First-principles data

Formula  System  Method  Remark  Result
bare Ru(0001)  reaction HfCp2Cl2 → C10H9Cl2Hf* + H* (by C-H scission; HfCp2Cl2 = dichlorobis(cyclopentadienyl)hafnium), 1.01 nm² cell  r2SCAN+rVV10  not checked against measurements; other bonds change too  energy change from isolated reactants to adsorbed products, surface annealed -2.55 eV
amorphous HfO$_{2}$ with 5.0 HF nm⁻² adsorbed on the clean surface  removal of one surface atom as H2O(g), 1.20 nm^2 surface supercell  HSE06//r2SCAN+rVV10  not checked against measurements; a rebuilt layer, which a real surface needn't reach; an upper bound; one patch of a glass that a learned potential made  minimum removal energy over the sites sampled, any ligands coming from the surface 1.40 eV